Computed values

With r2SCAN, we obtain for Li substituting for Cu in Rh4CuAl3 (space group Pmmm) (1 in 4) a lattice parameter along the a axis of 2.969 Å, a b-axis lattice constant of 4.191 Å, a c-axis lattice parameter of 8.373 Å, an average distance from the dopant site to its 14 nearest neighbors of 2.736 Å and a volume change per atom of -0.193 %.
Calculations on Nb4AsP3 (space group Cm, no. 8) with r2SCAN yield a lattice parameter along the a axis of 15.32 Å, a b-axis lattice constant of 3.376 Å and a c-axis lattice parameter of 12.02 Å.
Calculations on InB3N4 (space group P3m1) with r2SCAN yield a lattice parameter along the a axis of 2.775 Å and a c-axis lattice parameter of 9.542 Å.
Calculations on cubic Laves phase YCo2 with r2SCAN yield a lattice parameter along the a axis of 7.174 Å. In the lab, it shows a = 7.22 Å (C15).